First-principles data

1. BeCN2 (space group I-4m2), +1% axial strain in the [001] direction: r2SCAN meta-GGA (remark: without LO-TO splitting) highest optical phonon frequency at Γ 2172 cm^-1
2. TaRhCoZn (space group I-4m2), pressure: 5 GPa: MACE-MPA-0 (machine-learned potential) V/N 13.7 Å^3/atom
3. TaRh (space group P4/nmm): PET-OMAD-S (machine-learned potential) bulk modulus B0 218 GPa
4. Hg5SSeTe3 (space group Cm): SevenNet-0 (machine-learned potential) Debye temperature ΘD from the average sound velocity 109.0 K
5. AgRhCuSi (space group F-43m), at the lattice parameters of IrRhCuSi: DFT-LDA density of states within about 0.2 eV of the Fermi energy 0.430 states/eV per atom, Fermi velocity averaged over the Fermi surface 7.519 10⁵ m/s
6. Zr6NiInGa (space group P-6): HSE12 density of states within about 0.4 eV of the Fermi energy 0.742 states/eV per atom, VRH shear modulus G 65.29 GPa, aggregate Young's modulus Y (VRH) 165.1 GPa, maximum phonon frequency at Γ (simulation cell) 221.8 cm^-1, energy relative to the composition-weighted average of Zr6NiIn2 and Zr6NiGa2 in their P-62m forms -0.868 meV atom⁻¹, ν_VRH 0.265
7. ZrV2CuN (space group P4/mmm): PET-OMAD-S (machine-learned potential) (remark: without LO-TO splitting) highest optical phonon frequency at Γ 755 cm^-1
8. Pb4S2SeTe (space group P4mm): AM05 V/N 29.5 Å^3/atom